Calculated properties

compound	space group	method	polycrystalline longitudinal elastic wave velocity vl [km/s]	polycrystalline transverse sound velocity [km/s]	ΘD (elastic) [K]
Sc4PbTe3	Pm-3m, cubic	MACE-MPA-0 (machine-learned potential)	4.076	2.324	260.1